| Compound | System | Method | Atomic volume [Å^3/atom] |
|---|---|---|---|
| brownmillerite Al2Ca2O5 | at 2 GPa | hybrid DFT (HSE06) | 11 |